Crystal & Symmetry & System & Theory & Result \\
\hline
(001)-oriented AlBMo MAB phase surface & - & slab thickness = 10.8 Å & DFT-PBE & density of states within about 0.2 eV of the Fermi energy 0.413 states/eV per atom \\
(110)-oriented AlGaN$_2$ surface & #123 & slab thickness = 6.2 Å & HSE06@PBE & calculated VBM–CBM gap 1.6 eV \\
HfS$_2$Se$_2$Sn & #6 & - & MACE-MPA-0+D3(BJ) (machine-learned potential) & G$_{VRH}$ 18.32 GPa; polycrystalline Young's modulus (Hill) 46.48 GPa; Voigt-Reuss-Hill Poisson ratio ν$_{VRH}$ 0.269 \\
AlGaN$_3$Y & #4 & - & HSE06@PBE & calculated VBM–CBM gap 3.7 eV \\
Nb2C & P-3m1 & neutral H interstitial, under -1% of biaxial strain in the (0001) plane, 27-atom cell, Nb-rich & DFT-r2SCAN & E$_{form}$ -0.6 eV \\
TiAl2 & I41/amd & (001) surface, 18.2 Å film & r2SCAN+rVV10 & work function φ 4.4 eV \\
Al$_6$AsP$_2$Sb$_3$ & #25 & - & DFT-PBEsol & G$_{VRH}$ 34.90 GPa; polycrystalline Young's modulus (Hill) 88.78 GPa; maximum phonon frequency at Γ (simulation cell) 410.2 cm-1; mixing energy relative to Al$_2$AsSb and Al$_2$PSb in the Pmm2 structure 1.495 meV atom⁻¹; Voigt-Reuss-Hill Poisson ratio ν$_{VRH}$ 0.272; estimated Vickers hardness (empirical correlation) 5.269 GPa \\
NNb & - & (10$\bar{1}$0)-oriented slab, roughly 10 Å in thickness, outermost Nb sites occupied by Ta & DFT-HSE06 & calculated VBM–CBM gap 0.0 eV \\
C$_3$GeSi$_4$ & #38 & neutral germanium on the silicon site (next to 2 C), supercell of 32 atoms & DFT-r2SCAN & maximum host-atom displacement Δr$_{max}$ 0.083 angstrom \\
As$_4$NiPt & #14 & - & AM05 & density of states within about 0.4 eV of the Fermi energy 0.206 states/eV per atom \\
C$_2$N$_2$Nb$_7$Ta & #6 & - & DFT (LDA) & density of states within about 0.4 eV of the Fermi energy 0.433 states/eV per atom \\
CdHgTe$_2$ & #156 & zinc replacing mercury, 1/9 substitution & DFT-r2SCAN & a 4.619 angstrom; lattice parameter c 7.582 angstrom; avg. dopant–NN distance (4 neighbors) 2.680 angstrom; change in average atomic volume -1.229 % \\